Calculated properties

formula & space group & case & theory & remark & result \\
\hline
the gas-phase dissociative ionization e⁻ + Ga(allyl)Me → Ga(allyl)⁺ + CH3 + 2 e⁻ & - & - & CCSD(T)//ωB97X-D3(BJ) & not checked against measurements & minimum energy thermochemically required for the reaction at 0 K 8.53 eV \\
gaseous Ni(acnac)2 & - & acnac: 4-methylamino-3-penten-2-onato & PBE0-D3(BJ) & a ground state's spin is unsure & Ni-N bond distance, center to ligand 1.947 Å; Ni-O bond distance, center to ligand 1.917 Å; IAO charge on the central Ni 1.26 e; q(Ni) of the central atom from Bader analysis 1.24 e \\
amorphous In-Zn oxide (In:Zn = 1:5) & - & In atom (bonded to 6 O; 2.85 Å from the defect) at an O vacancy (charge +2; the missing O was bonded to 2 In and 2 Zn; nearest metals In at 1.8 Å, Zn at 2.2 Å, Zn at 2.5 Å, In at 2.9 Å and Zn at 3.2 Å) & r²SCAN & not checked against measurements; a learned potential made the glass; without the cell's charged background, about 0.2 eV higher per unit of positive charge; with the core hole its sign may differ & initial-state ΔBE(In 1s) vs. the In mean in the defect-free film -0.20 eV; defect-induced initial-state shift in the In 1s binding energy of the same atom -0.26 eV \\
cubic C & Fd-3m & substitutional Ga, global-minimum configuration found for each charge state & DD-r2SCAN & - & relaxation volume for q = -1, EF at the VBM 10.8 Å³; defect relaxation volume in charge state -1 at EF = E_CBM 10.0 Å³; change in formation energy per unit tensile biaxial strain in the (001) plane for charge state -1 with the Fermi level at the valence band maximum -566 meV/%; strain coefficient of the formation energy for uniaxial stress along [110], tension positive, charge state q = -1, EF = VBM -280 meV/% \\
beta-Si3N4 & - & C replacing Si adjacent to a vacancy on the Si sublattice, charge 0, spin 1, about C1 symmetry, nucleus: Si with 4 N at 1.70 to 1.84 Å, 3.02 Å from the atom with the most spin & HSE06 & the ground state is unsure & spin density integrated over the atom's Voronoi cell -0.001 electrons; atomic s spin population ρs (PAW sphere) -0.001 electrons; p-projected spin magnetization within the atom's PAW sphere -0.003 electrons; d-orbital spin population in the atom's PAW sphere 0.003 electrons \\
gas-phase dissociative electron attachment e⁻ + CH2=CMeCOOMe → CH3OC(O)CCH2⁻ + CH3 & - & parent molecule: methyl methacrylate & r2SCAN-D4//ωB97X-D3(BJ) & not checked against measurements & minimum energy thermochemically required for the reaction at 0 K 2.39 eV \\
amorphous In-Zn oxide (In:Zn = 2:1) & - & O atom (bonded to 2 In and 2 Zn at 1.98 to 2.34 Å), defect-free, quenched sample 2 & r2SCAN with semicore states & such values missed their lab check; a learned potential made the glass & ¹⁷O quadrupolar coupling constant C_Q -2.53 MHz \\
benzene adsorbed on bare Ru(0001) & - & coverage 0.99 per nm², intact & r2SCAN+rVV10 & - & min. d(C–Ru), adsorbate C to surface Ru 2.15 Å; largest change in C–C bond distance upon adsorption 0.049 Å; largest Δr(C–H) upon adsorption 0.011 Å \\